Relaxed structures from a DFT study of these cases:
- a layer of atomic O on the stepped Rh(211) surface; 9.9 O atoms/nm²
- subsurface interstitial O under the stepped Rh(211) surface
- inward diffusion of O at the stepped Rh(211) surface
- outward diffusion of O at the stepped Rh(211) surface
- the transition state for diffusion of O into the stepped Rh(211) surface

They can include metastable forms, forms that only their symmetry keeps from distorting, and reference structures, such as a clean host or a free molecule. Many lattices were held, and may come from another functional. Learned potentials proposed many of the starting structures, and made any amorphous part.

A slab (7 O and 56 Rh atoms), relaxed in rev-vdW-DF2 with the first 16 atoms held:
63
Lattice="8.5123 0 0 -1.7025 8.3403 0 0 0 23.6" pbc="T T F"
Rh 4.256 1.738 5.5
Rh 5.959 3.823 5.5
Rh -0.851 5.908 5.5
Rh 0.851 7.993 5.5
Rh 6.81 1.39 6.277
Rh 0 3.475 6.277
Rh 1.702 5.56 6.277
Rh 3.405 7.645 6.277
Rh 0.851 1.042 7.054
Rh 2.554 3.128 7.054
Rh 4.256 5.213 7.054
Rh 5.959 7.298 7.054
Rh 3.405 0.695 7.831
Rh 5.107 2.78 7.831
Rh 6.81 4.865 7.831
Rh 0 6.95 7.831
Rh 5.975 0.336 8.571
Rh 7.676 2.419 8.571
Rh 0.867 4.504 8.573
Rh 2.57 6.59 8.573
Rh 1.712 2.076 9.369
Rh 3.416 4.161 9.361
Rh 5.118 6.248 9.369
Rh -1.695 8.334 9.361
Rh 4.256 1.74 10.153
Rh 5.957 3.822 10.153
Rh -0.854 5.911 10.151
Rh 0.848 7.994 10.151
Rh 6.811 1.389 10.878
Rh 0.003 3.473 10.872
Rh 1.702 5.561 10.871
Rh 3.408 7.642 10.872
Rh 0.857 1.041 11.675
Rh 2.571 3.119 11.687
Rh 4.268 5.197 11.687
Rh 5.962 7.293 11.675
Rh 3.424 0.686 12.47
Rh 5.124 2.767 12.502
Rh 6.822 4.849 12.47
Rh 0.001 6.95 12.518
Rh 5.96 0.356 13.184
Rh 7.653 2.43 13.184
Rh 0.861 4.502 13.169
Rh 2.571 6.597 13.169
Rh 8.49 0.018 14.002
Rh 1.659 2.107 14.028
Rh 3.375 4.195 14.03
Rh 5.077 6.294 14.027
Rh -0.878 5.975 14.858
Rh 0.781 8.005 14.858
Rh 4.2 1.752 15.206
Rh 5.934 3.875 15.206
Rh 6.896 1.32 15.534
Rh 0.05 3.439 15.526
Rh 1.741 5.529 15.514
Rh 3.45 7.604 15.526
O 2.31 1.418 15.748
O 5.882 5.794 15.748
O 4.067 3.63 15.774
O 0.078 5.16 16.471
O 1.769 7.232 16.471
O 5.339 0.858 16.633
O 7.038 2.938 16.633

A slab (7 O and 56 Rh atoms), relaxed in rev-vdW-DF2 with the first 16 atoms held:
63
Lattice="8.5123 0 0 -1.7025 8.3403 0 0 0 23.6" pbc="T T F"
Rh 4.256 1.738 5.5
Rh 5.959 3.823 5.5
Rh -0.851 5.908 5.5
Rh 0.851 7.993 5.5
Rh 6.81 1.39 6.277
Rh 0 3.475 6.277
Rh 1.702 5.56 6.277
Rh 3.405 7.645 6.277
Rh 0.851 1.042 7.054
Rh 2.554 3.128 7.054
Rh 4.256 5.213 7.054
Rh 5.959 7.298 7.054
Rh 3.405 0.695 7.831
Rh 5.107 2.78 7.831
Rh 6.81 4.865 7.831
Rh 0 6.95 7.831
Rh 5.975 0.334 8.583
Rh 7.679 2.42 8.581
Rh 0.868 4.504 8.58
Rh 2.57 6.588 8.581
Rh 1.717 2.08 9.359
Rh 3.413 4.157 9.359
Rh 5.113 6.244 9.38
Rh -1.691 8.337 9.38
Rh 4.262 1.733 10.143
Rh 5.957 3.826 10.136
Rh -0.844 5.902 10.135
Rh 0.848 7.994 10.136
Rh 6.819 1.395 10.888
Rh 0.005 3.468 10.89
Rh 1.71 5.557 10.89
Rh 3.402 7.636 10.888
Rh 0.855 1.039 11.715
Rh 2.574 3.111 11.691
Rh 4.261 5.209 11.715
Rh 5.958 7.299 11.663
Rh 3.422 0.692 12.446
Rh 5.113 2.764 12.446
Rh 6.817 4.867 12.467
Rh -0.001 6.943 12.467
Rh 5.924 0.376 13.239
Rh 7.658 2.422 13.215
Rh 0.878 4.496 13.203
Rh 2.564 6.608 13.215
Rh 8.493 -0.001 14.054
Rh 1.674 2.105 14.077
Rh 3.38 4.194 14.077
Rh 5.104 6.274 14.054
Rh 5.95 3.815 14.738
Rh 0.857 8.003 14.738
Rh -0.783 5.852 14.861
Rh 4.273 1.724 15.207
O 6.26 7.051 15.5
Rh 6.895 1.41 15.581
Rh 0.001 3.474 15.593
Rh 1.703 5.56 15.593
Rh 3.402 7.558 15.581
O 2.384 1.338 15.756
O 4.273 3.651 15.756
O 0.016 5.2 16.606
O 5.331 0.86 16.686
O 7.91 2.285 16.928
O 2.748 6.389 16.929

A slab (7 O and 56 Rh atoms), relaxed in rev-vdW-DF2 with the first 16 atoms held:
63
Lattice="8.5123 0 0 -1.7025 8.3403 0 0 0 23.6" pbc="T T F"
Rh 4.256 1.738 5.5
Rh 5.959 3.823 5.5
Rh -0.851 5.908 5.5
Rh 0.851 7.993 5.5
Rh 6.81 1.39 6.277
Rh 0 3.475 6.277
Rh 1.702 5.56 6.277
Rh 3.405 7.645 6.277
Rh 0.851 1.042 7.054
Rh 2.554 3.128 7.054
Rh 4.256 5.213 7.054
Rh 5.959 7.298 7.054
Rh 3.405 0.695 7.831
Rh 5.107 2.78 7.831
Rh 6.81 4.865 7.831
Rh 0 6.95 7.831
Rh 5.974 0.333 8.587
Rh 7.679 2.42 8.583
Rh 0.866 4.503 8.576
Rh 2.572 6.589 8.582
Rh 1.711 2.079 9.366
Rh 3.417 4.163 9.371
Rh 5.117 6.247 9.37
Rh -1.695 8.333 9.374
Rh 4.253 1.734 10.134
Rh 5.959 3.82 10.143
Rh -0.855 5.908 10.139
Rh 0.856 7.987 10.132
Rh 6.807 1.388 10.892
Rh 0.005 3.486 10.891
Rh 1.699 5.55 10.882
Rh 3.401 7.641 10.897
Rh 0.848 1.041 11.67
Rh 2.56 3.13 11.68
Rh 4.262 5.208 11.697
Rh 5.96 7.289 11.695
Rh 5.121 2.775 12.439
Rh 0.012 6.94 12.448
Rh 3.396 0.68 12.474
Rh 6.817 4.85 12.468
Rh 5.964 0.348 13.205
Rh 7.663 2.44 13.236
Rh 0.843 4.519 13.231
Rh 2.561 6.577 13.223
Rh -0.01 0.055 14.029
Rh 1.696 2.079 13.968
Rh 3.38 4.192 14.067
Rh 5.063 6.271 14.061
Rh 4.232 1.728 14.742
Rh -0.838 5.909 14.875
Rh 0.914 8.042 14.851
Rh 5.994 3.784 15.024
Rh 6.841 1.292 15.588
Rh 0.139 3.385 15.62
Rh 3.45 7.666 15.576
O 4.136 3.403 15.719
Rh 1.754 5.507 15.706
O 5.909 5.638 15.715
O -0.85 7.755 15.671
O 1.764 7.241 16.539
O 7.033 2.98 16.604
O 1.564 3.951 16.719
O 6.256 0.07 16.918

A slab (7 O and 56 Rh atoms), relaxed in rev-vdW-DF2 with the first 16 atoms held:
63
Lattice="8.5123 0 0 -1.7025 8.3403 0 0 0 23.6" pbc="T T F"
Rh 4.256 1.738 5.5
Rh 5.959 3.823 5.5
Rh -0.851 5.908 5.5
Rh 0.851 7.993 5.5
Rh 6.81 1.39 6.277
Rh 0 3.475 6.277
Rh 1.702 5.56 6.277
Rh 3.405 7.645 6.277
Rh 0.851 1.042 7.054
Rh 2.554 3.128 7.054
Rh 4.256 5.213 7.054
Rh 5.959 7.298 7.054
Rh 3.405 0.695 7.831
Rh 5.107 2.78 7.831
Rh 6.81 4.865 7.831
Rh 0 6.95 7.831
Rh 5.973 0.335 8.586
Rh 7.678 2.418 8.583
Rh 0.867 4.504 8.584
Rh 2.573 6.591 8.582
Rh 1.712 2.08 9.368
Rh 3.419 4.162 9.364
Rh 5.117 6.255 9.37
Rh -1.688 8.331 9.367
Rh 4.262 1.737 10.135
Rh 5.959 3.833 10.142
Rh -0.847 5.909 10.13
Rh 0.852 8.001 10.148
Rh 6.825 1.394 10.89
Rh 0.001 3.487 10.899
Rh 1.718 5.556 10.886
Rh 3.401 7.665 10.903
Rh 0.877 1.062 11.701
Rh 2.574 3.131 11.674
Rh 4.278 5.236 11.697
Rh 5.973 7.31 11.681
Rh 5.107 2.763 12.442
Rh 0.011 6.927 12.422
Rh 3.399 0.692 12.534
Rh 6.791 4.869 12.49
Rh 5.96 0.348 13.207
Rh 7.655 2.41 13.18
Rh 0.844 4.503 13.207
Rh 2.547 6.58 13.184
Rh 0.015 0.068 14.008
Rh 3.437 4.225 13.979
Rh 1.76 2.121 14.09
Rh 5.145 6.317 14.117
Rh 5.971 3.848 14.824
Rh -0.849 5.851 14.786
Rh 0.843 7.967 14.843
Rh 4.24 1.667 14.887
Rh -0.122 3.278 15.595
O 4.226 3.51 15.643
Rh 6.82 1.094 15.734
Rh 1.645 5.186 15.675
Rh 3.254 7.291 15.697
O -0.905 7.604 15.661
O 1.742 3.222 15.906
O 5.149 7.353 15.876
O 4.984 0.815 16.531
O 6.749 2.924 16.457
O 1.528 6.951 16.459

A slab (7 O and 56 Rh atoms), relaxed in rev-vdW-DF2 with the first 16 atoms held:
63
Lattice="8.5123 0 0 -1.7025 8.3403 0 0 0 23.6" pbc="T T F"
Rh 4.256 1.738 5.5
Rh 5.959 3.823 5.5
Rh -0.851 5.908 5.5
Rh 0.851 7.993 5.5
Rh 6.81 1.39 6.277
Rh 0 3.475 6.277
Rh 1.702 5.56 6.277
Rh 3.405 7.645 6.277
Rh 0.851 1.042 7.054
Rh 2.554 3.128 7.054
Rh 4.256 5.213 7.054
Rh 5.959 7.298 7.054
Rh 3.405 0.695 7.831
Rh 5.107 2.78 7.831
Rh 6.81 4.865 7.831
Rh 0 6.95 7.831
Rh 5.974 0.333 8.584
Rh 7.679 2.418 8.583
Rh 0.865 4.502 8.587
Rh 2.57 6.591 8.585
Rh 1.71 2.078 9.372
Rh 3.419 4.159 9.371
Rh 5.118 6.252 9.362
Rh -1.689 8.331 9.365
Rh 4.26 1.734 10.132
Rh 5.966 3.826 10.143
Rh -0.849 5.908 10.138
Rh 0.849 7.998 10.144
Rh 6.826 1.38 10.891
Rh -0.005 3.487 10.904
Rh 1.701 5.56 10.886
Rh 3.399 7.653 10.903
Rh 0.867 1.063 11.713
Rh 2.562 3.132 11.676
Rh 4.265 5.219 11.662
Rh 5.975 7.299 11.675
Rh 5.124 2.757 12.419
Rh 0.01 6.943 12.446
Rh 3.389 0.695 12.492
Rh 6.822 4.867 12.528
Rh 5.969 0.33 13.224
Rh 7.647 2.405 13.196
Rh 0.852 4.526 13.211
Rh 2.567 6.594 13.221
Rh -0.005 0.036 14.033
Rh 3.418 4.224 13.987
Rh 5.108 6.249 13.954
Rh 1.731 2.141 14.121
Rh 4.256 1.698 14.778
Rh 5.944 3.852 14.831
Rh 0.888 8.023 14.823
Rh -0.903 5.905 14.892
Rh 3.513 7.464 15.645
Rh 6.757 1.223 15.729
Rh -0.136 3.287 15.651
O 4.2 3.444 15.651
Rh 1.81 5.296 15.7
O -0.876 7.725 15.685
O 1.759 3.188 15.882
O 1.805 7.11 16.393
O 6.677 2.986 16.497
O -0.032 5.109 16.513
O 5.041 7.915 16.614

A slab (7 O and 56 Rh atoms), relaxed in rev-vdW-DF2 with the first 16 atoms held:
63
Lattice="8.5123 0 0 -1.7025 8.3403 0 0 0 23.6" pbc="T T F"
Rh 4.256 1.738 5.5
Rh 5.959 3.823 5.5
Rh -0.851 5.908 5.5
Rh 0.851 7.993 5.5
Rh 6.81 1.39 6.277
Rh 0 3.475 6.277
Rh 1.702 5.56 6.277
Rh 3.405 7.645 6.277
Rh 0.851 1.042 7.054
Rh 2.554 3.128 7.054
Rh 4.256 5.213 7.054
Rh 5.959 7.298 7.054
Rh 3.405 0.695 7.831
Rh 5.107 2.78 7.831
Rh 6.81 4.865 7.831
Rh 0 6.95 7.831
Rh 5.966 0.326 8.587
Rh 7.674 2.423 8.59
Rh 0.872 4.509 8.587
Rh 2.573 6.586 8.584
Rh 1.706 2.079 9.343
Rh 3.422 4.171 9.377
Rh 5.106 6.236 9.394
Rh 6.806 8.324 9.36
Rh 4.259 1.734 10.129
Rh 5.96 3.823 10.14
Rh -0.854 5.9 10.13
Rh 0.845 7.991 10.126
Rh 6.8 1.394 10.891
Rh -0.001 3.487 10.905
Rh 1.717 5.563 10.914
Rh 3.396 7.644 10.912
Rh 0.85 1.053 11.646
Rh 2.556 3.123 11.638
Rh 5.967 7.312 11.669
Rh 4.278 5.222 11.771
Rh 5.124 2.765 12.428
Rh 0.024 6.949 12.436
Rh 3.403 0.706 12.475
Rh 6.852 4.881 12.48
Rh 5.939 0.363 13.225
Rh 7.691 2.439 13.229
Rh 0.906 4.54 13.208
Rh 2.513 6.616 13.241
O 4.372 4.482 13.799
Rh -0.001 0.052 13.938
Rh 1.697 2.085 13.904
Rh 5.061 6.378 14.215
Rh 4.219 1.762 14.774
Rh -0.84 5.891 14.785
Rh 0.845 8.105 14.862
Rh 5.992 3.778 14.981
Rh 2.891 4.12 15.117
Rh 0.232 3.536 15.547
Rh 6.857 1.175 15.627
O -0.94 7.643 15.602
Rh 3.233 7.637 15.726
O 5.109 7.561 15.964
O 4.397 3.206 16.084
Rh 1.362 5.811 16.31
O 7.097 2.951 16.387
O 1.75 3.945 16.726
O 1.563 7.676 16.714

A slab (7 O and 56 Rh atoms), relaxed in rev-vdW-DF2 with the first 16 atoms held:
63
Lattice="8.5123 0 0 -1.7025 8.3403 0 0 0 23.6" pbc="T T F"
Rh 4.256 1.738 5.5
Rh 5.959 3.823 5.5
Rh -0.851 5.908 5.5
Rh 0.851 7.993 5.5
Rh 6.81 1.39 6.277
Rh 0 3.475 6.277
Rh 1.702 5.56 6.277
Rh 3.405 7.645 6.277
Rh 0.851 1.042 7.054
Rh 2.554 3.128 7.054
Rh 4.256 5.213 7.054
Rh 5.959 7.298 7.054
Rh 3.405 0.695 7.831
Rh 5.107 2.78 7.831
Rh 6.81 4.865 7.831
Rh 0 6.95 7.831
Rh 5.973 0.326 8.592
Rh 7.677 2.42 8.587
Rh 0.864 4.5 8.591
Rh 2.573 6.584 8.586
Rh 0.017 0.002 9.369
Rh 1.725 2.068 9.352
Rh 3.406 4.152 9.367
Rh 5.111 6.248 9.365
Rh 4.261 1.734 10.137
Rh 5.957 3.826 10.143
Rh -0.855 5.9 10.134
Rh 0.853 7.982 10.146
Rh 6.801 1.397 10.892
Rh 0.012 3.464 10.905
Rh 1.687 5.554 10.903
Rh 3.388 7.651 10.925
Rh 5.989 7.398 11.646
Rh 0.873 1.047 11.671
Rh 2.551 3.105 11.677
Rh 4.126 5.155 11.67
Rh 3.413 0.682 12.51
Rh 5.117 2.76 12.455
Rh 6.947 4.732 12.518
Rh 0.031 6.935 12.465
O 5.459 5.94 12.882
Rh 7.713 2.392 13.237
Rh 5.952 0.36 13.268
Rh 0.913 4.505 13.277
Rh 2.565 6.593 13.292
Rh 0.007 0.048 14.037
Rh 1.722 2.097 13.978
Rh 3.432 4.243 14.16
Rh 5.078 6.492 14.704
Rh 4.224 1.748 14.791
Rh -0.871 5.882 14.85
Rh 6.019 3.811 14.944
Rh 0.838 8.074 14.891
Rh 0.088 3.38 15.641
Rh 6.829 1.188 15.688
Rh 1.691 5.525 15.749
O -0.907 7.655 15.696
O 4.236 3.432 15.778
Rh 3.2 7.763 15.908
O 5.056 7.63 16.369
O 6.945 2.908 16.546
O 1.516 7.259 16.635
O 1.57 3.894 16.674

A slab (7 O and 56 Rh atoms), relaxed in rev-vdW-DF2 with the first 16 atoms held:
63
Lattice="8.5123 0 0 -1.7025 8.3403 0 0 0 23.6" pbc="T T F"
Rh 4.256 1.738 5.5
Rh 5.959 3.823 5.5
Rh -0.851 5.908 5.5
Rh 0.851 7.993 5.5
Rh 6.81 1.39 6.277
Rh 0 3.475 6.277
Rh 1.702 5.56 6.277
Rh 3.405 7.645 6.277
Rh 0.851 1.042 7.054
Rh 2.554 3.128 7.054
Rh 4.256 5.213 7.054
Rh 5.959 7.298 7.054
Rh 3.405 0.695 7.831
Rh 5.107 2.78 7.831
Rh 6.81 4.865 7.831
Rh 0 6.95 7.831
Rh 5.976 0.33 8.578
Rh 7.673 2.418 8.581
Rh 0.869 4.507 8.58
Rh 2.573 6.588 8.579
Rh 1.72 2.085 9.36
Rh 3.42 4.164 9.366
Rh 5.112 6.247 9.373
Rh -1.694 8.332 9.369
Rh 4.261 1.738 10.133
Rh -0.851 5.903 10.134
Rh 0.854 7.997 10.14
Rh 5.954 3.826 10.157
Rh 6.81 1.391 10.898
Rh 0.004 3.481 10.869
Rh 1.721 5.557 10.889
Rh 3.399 7.653 10.901
Rh 0.854 1.053 11.663
Rh 2.56 3.138 11.695
Rh 4.274 5.224 11.728
Rh 5.964 7.3 11.679
Rh 5.111 2.759 12.443
Rh 0.014 6.948 12.43
Rh 3.399 0.685 12.485
Rh 6.782 4.891 12.464
Rh 5.962 0.335 13.225
Rh 7.665 2.43 13.175
Rh 0.89 4.518 13.175
Rh 2.554 6.565 13.198
Rh 0.014 0.056 13.967
Rh 1.707 2.086 14.011
Rh 3.429 4.186 14.077
Rh 5.146 6.267 14.109
Rh 4.211 1.701 14.797
O -0.547 3.845 14.754
Rh 0.85 8.041 14.839
Rh -0.786 5.822 14.892
Rh 5.969 3.676 15.077
O -0.916 7.598 15.618
Rh 3.27 7.567 15.61
Rh 6.817 0.996 15.675
Rh 1.72 5.493 15.651
O 4.174 3.428 15.752
O 5.128 7.364 15.937
Rh 0.444 2.809 16.254
O 1.623 7.263 16.554
O 7.047 2.582 16.652
O 1.723 4.001 16.794

A slab (7 O and 56 Rh atoms), relaxed in rev-vdW-DF2 with the first 16 atoms held:
63
Lattice="8.5123 0 0 -1.7025 8.3403 0 0 0 23.6" pbc="T T F"
Rh 4.256 1.738 5.5
Rh 5.959 3.823 5.5
Rh -0.851 5.908 5.5
Rh 0.851 7.993 5.5
Rh 6.81 1.39 6.277
Rh 0 3.475 6.277
Rh 1.702 5.56 6.277
Rh 3.405 7.645 6.277
Rh 0.851 1.042 7.054
Rh 2.554 3.128 7.054
Rh 4.256 5.213 7.054
Rh 5.959 7.298 7.054
Rh 3.405 0.695 7.831
Rh 5.107 2.78 7.831
Rh 6.81 4.865 7.831
Rh 0 6.95 7.831
Rh 5.978 0.335 8.581
Rh 7.678 2.42 8.583
Rh 0.863 4.499 8.578
Rh 2.569 6.592 8.587
Rh 1.711 2.081 9.365
Rh 3.418 4.161 9.373
Rh 5.118 6.244 9.366
Rh -1.693 8.328 9.377
Rh 4.254 1.73 10.136
Rh 5.958 3.812 10.144
Rh -0.858 5.894 10.139
Rh 0.85 7.987 10.142
Rh 6.813 1.385 10.895
Rh -0.011 3.467 10.916
Rh 1.696 5.544 10.878
Rh 3.404 7.649 10.878
Rh 0.864 1.039 11.667
Rh 2.563 3.13 11.676
Rh 4.261 5.211 11.679
Rh 5.964 7.297 11.686
Rh 0.009 6.948 12.437
Rh 3.406 0.687 12.505
Rh 5.126 2.762 12.451
Rh 6.801 4.848 12.501
Rh 5.945 0.32 13.217
Rh 7.666 2.419 13.243
Rh 0.869 4.535 13.208
Rh 2.569 6.591 13.206
Rh 0 0.012 14.05
Rh 1.745 2.117 13.966
Rh 5.098 6.266 13.994
Rh 3.378 4.226 14.053
Rh 4.259 1.781 14.794
Rh -0.852 5.892 14.762
Rh 5.98 3.923 14.94
Rh 0.888 8.059 14.886
O 7.882 1.577 15.225
Rh 3.472 7.608 15.532
Rh 0.183 3.412 15.629
Rh 1.718 5.576 15.607
O 4.176 3.525 15.712
O -0.899 7.604 15.706
Rh 6.344 1.408 16.438
O 1.774 7.326 16.528
O 6.845 3.296 16.634
O 1.178 4.328 16.912
O 4.442 8.076 17.142

A slab (7 O and 56 Rh atoms), relaxed in rev-vdW-DF2 with the first 16 atoms held:
63
Lattice="8.5123 0 0 -1.7025 8.3403 0 0 0 23.6" pbc="T T F"
Rh 4.256 1.738 5.5
Rh 5.959 3.823 5.5
Rh -0.851 5.908 5.5
Rh 0.851 7.993 5.5
Rh 6.81 1.39 6.277
Rh 0 3.475 6.277
Rh 1.702 5.56 6.277
Rh 3.405 7.645 6.277
Rh 0.851 1.042 7.054
Rh 2.554 3.128 7.054
Rh 4.256 5.213 7.054
Rh 5.959 7.298 7.054
Rh 3.405 0.695 7.831
Rh 5.107 2.78 7.831
Rh 6.81 4.865 7.831
Rh 0 6.95 7.831
Rh 5.962 0.364 8.587
Rh 7.706 2.399 8.589
Rh 0.833 4.505 8.598
Rh 2.563 6.592 8.595
Rh 3.271 4.08 9.296
Rh 5.172 6.406 9.291
Rh 0.04 0.004 9.4
Rh 1.705 2.049 9.384
Rh 4.257 1.716 10.171
Rh 6.142 3.664 10.191
Rh -0.834 5.899 10.168
Rh 0.863 7.977 10.169
O 4.663 4.886 10.359
Rh 6.827 1.321 10.935
Rh 0.05 3.472 10.97
Rh 1.73 5.557 10.965
Rh 3.407 7.632 10.96
Rh 0.873 1.032 11.713
Rh 2.582 3.118 11.731
Rh 5.979 7.279 11.739
Rh 4.187 5.284 12.175
Rh 3.408 0.691 12.546
Rh 5.132 2.76 12.504
Rh 0.007 6.929 12.476
Rh 6.794 4.853 12.603
Rh 5.96 0.334 13.284
Rh 7.69 2.409 13.261
Rh 0.879 4.506 13.291
Rh 2.457 6.63 13.395
Rh 0.035 0.046 14.042
Rh 1.71 2.108 14.025
Rh 5.135 6.323 14.332
Rh 3.358 4.224 14.351
Rh 4.242 1.753 14.831
Rh -0.834 5.9 14.853
Rh 6.022 3.803 14.964
Rh 0.843 8.132 14.961
Rh 0.11 3.382 15.629
Rh 6.855 1.151 15.707
O -0.902 7.635 15.732
Rh 3.292 7.632 15.752
O 4.263 3.405 15.89
Rh 1.622 5.523 15.869
O 5.146 7.54 16.099
O 6.947 2.875 16.535
O 1.637 7.323 16.656
O 1.339 4.01 16.928

A slab (7 O and 56 Rh atoms), relaxed in rev-vdW-DF2 with the first 16 atoms held:
63
Lattice="8.5123 0 0 -1.7025 8.3403 0 0 0 23.6" pbc="T T F"
Rh 4.256 1.738 5.5
Rh 5.959 3.823 5.5
Rh -0.851 5.908 5.5
Rh 0.851 7.993 5.5
Rh 6.81 1.39 6.277
Rh 0 3.475 6.277
Rh 1.702 5.56 6.277
Rh 3.405 7.645 6.277
Rh 0.851 1.042 7.054
Rh 2.554 3.128 7.054
Rh 4.256 5.213 7.054
Rh 5.959 7.298 7.054
Rh 3.405 0.695 7.831
Rh 5.107 2.78 7.831
Rh 6.81 4.865 7.831
Rh 0 6.95 7.831
Rh 5.972 0.324 8.591
Rh 7.684 2.414 8.553
Rh 0.876 4.506 8.588
Rh 2.568 6.593 8.606
Rh 1.709 2.071 9.382
Rh 3.411 4.157 9.382
Rh 5.123 6.256 9.369
Rh -1.684 8.337 9.394
Rh 4.234 1.713 10.121
Rh 5.928 3.841 10.08
Rh -0.838 5.922 10.126
Rh 0.857 7.986 10.159
Rh 6.804 1.356 10.848
Rh 0.035 3.493 10.856
Rh 1.706 5.541 10.919
Rh 3.416 7.649 10.929
Rh 2.572 3.107 11.72
Rh 4.249 5.219 11.682
Rh 5.993 7.287 11.714
Rh 0.873 1.024 11.755
O 7.146 2.877 12.262
Rh 5.062 2.748 12.416
Rh 3.423 0.651 12.542
Rh 6.821 4.905 12.496
Rh 0.041 6.92 12.466
Rh 2.598 6.567 13.248
Rh 6.05 0.329 13.292
Rh 0.908 4.466 13.322
Rh 7.831 2.299 13.949
Rh 5.138 6.229 14.001
Rh 1.827 2.06 14.063
Rh 3.453 4.183 14.089
Rh -1.629 8.231 14.162
Rh 4.34 1.707 14.82
Rh -0.79 5.83 14.838
Rh 0.951 8.011 14.932
Rh 6.005 3.916 14.958
Rh 3.556 7.588 15.611
O 4.258 3.418 15.74
Rh 1.844 5.492 15.751
O -0.805 7.531 15.809
Rh 0.223 3.477 16.04
Rh 6.861 1.244 16.089
O 6.938 3.096 16.615
O 1.883 7.24 16.56
O 1.834 3.914 16.805
O 4.997 7.906 16.825

A slab (7 O and 56 Rh atoms), relaxed in rev-vdW-DF2 with the first 16 atoms held:
63
Lattice="8.5123 0 0 -1.7025 8.3403 0 0 0 23.6" pbc="T T F"
Rh 4.256 1.738 5.5
Rh 5.959 3.823 5.5
Rh -0.851 5.908 5.5
Rh 0.851 7.993 5.5
Rh 6.81 1.39 6.277
Rh 0 3.475 6.277
Rh 1.702 5.56 6.277
Rh 3.405 7.645 6.277
Rh 0.851 1.042 7.054
Rh 2.554 3.128 7.054
Rh 4.256 5.213 7.054
Rh 5.959 7.298 7.054
Rh 3.405 0.695 7.831
Rh 5.107 2.78 7.831
Rh 6.81 4.865 7.831
Rh 0 6.95 7.831
Rh 5.984 0.326 8.563
Rh 7.694 2.431 8.58
Rh 0.864 4.503 8.59
Rh 2.561 6.572 8.577
Rh 1.7 2.078 9.377
Rh 3.41 4.171 9.389
Rh 5.129 6.24 9.37
Rh -1.682 8.32 9.386
Rh 4.218 1.772 10.061
Rh 5.969 3.833 10.148
Rh -0.849 5.897 10.149
Rh 0.843 7.976 10.151
Rh 6.91 1.401 10.848
Rh 3.411 7.539 10.849
Rh 0.003 3.483 10.929
Rh 1.691 5.544 10.917
Rh 0.847 1.036 11.724
Rh 2.544 3.134 11.724
Rh 4.249 5.217 11.716
Rh 5.979 7.282 11.716
O 5.077 1.033 11.858
Rh 6.834 4.874 12.531
Rh 0.005 6.918 12.471
Rh 3.254 0.65 12.626
Rh 5.121 2.939 12.561
Rh 7.684 2.409 13.287
Rh 0.864 4.509 13.264
Rh 2.563 6.579 13.288
Rh 6.09 0.255 13.454
Rh 5.111 6.201 14.046
Rh 1.686 2.094 14.083
Rh 3.369 4.21 14.149
Rh 0.04 0.019 14.158
Rh -0.855 5.888 14.83
Rh 4.26 1.711 14.869
Rh 6.038 3.846 14.956
Rh 0.885 8.038 14.988
Rh 0.125 3.454 15.64
Rh 1.723 5.505 15.701
Rh 3.461 7.564 15.71
Rh 6.909 1.341 15.79
O 4.236 3.457 15.752
O -0.891 7.58 15.797
O 6.941 3.067 16.627
O 1.799 7.252 16.646
O 4.984 8.06 16.697
O 1.203 4.224 16.987

A slab (7 O and 56 Rh atoms), relaxed in rev-vdW-DF2 with the first 16 atoms held:
63
Lattice="8.5123 0 0 -1.7025 8.3403 0 0 0 23.6" pbc="T T F"
Rh 4.256 1.738 5.5
Rh 5.959 3.823 5.5
Rh -0.851 5.908 5.5
Rh 0.851 7.993 5.5
Rh 6.81 1.39 6.277
Rh 0 3.475 6.277
Rh 1.702 5.56 6.277
Rh 3.405 7.645 6.277
Rh 0.851 1.042 7.054
Rh 2.554 3.128 7.054
Rh 4.256 5.213 7.054
Rh 5.959 7.298 7.054
Rh 3.405 0.695 7.831
Rh 5.107 2.78 7.831
Rh 6.81 4.865 7.831
Rh 0 6.95 7.831
Rh 5.974 0.334 8.588
Rh 7.674 2.417 8.587
Rh 0.871 4.502 8.583
Rh 2.571 6.593 8.589
Rh 1.712 2.073 9.373
Rh 3.417 4.16 9.365
Rh 5.118 6.253 9.364
Rh -1.692 8.332 9.36
Rh 4.259 1.728 10.145
Rh 5.959 3.821 10.145
Rh -0.853 5.903 10.122
Rh 0.844 7.989 10.136
Rh 6.815 1.385 10.896
Rh -0.001 3.479 10.89
Rh 1.699 5.564 10.894
Rh 3.407 7.639 10.906
Rh 0.855 1.061 11.711
Rh 2.553 3.142 11.669
Rh 4.264 5.212 11.661
Rh 5.981 7.307 11.681
Rh 3.415 0.647 12.431
Rh -0.003 6.961 12.437
Rh 5.11 2.755 12.466
Rh 6.828 4.859 12.481
Rh 5.989 0.307 13.214
Rh 7.613 2.414 13.199
Rh 0.852 4.586 13.214
Rh 2.564 6.62 13.294
Rh 3.425 4.2 13.949
Rh 5.172 6.225 13.944
Rh 1.53 2.245 14.027
Rh 8.496 0.048 14.097
O 2.873 0.857 14.364
Rh 5.996 3.889 14.845
Rh -0.795 5.958 14.774
Rh 4.618 1.448 15.126
O 4.242 3.302 15.518
Rh 1.332 7.631 15.541
Rh -0.103 3.425 15.616
Rh 3.869 7.303 15.738
O -0.687 7.681 15.681
Rh 1.87 5.063 15.774
Rh 6.962 1.255 15.95
O 1.752 3.113 15.978
O 6.787 3.116 16.592
O 2.325 6.546 16.861
O 4.96 8.122 17.053
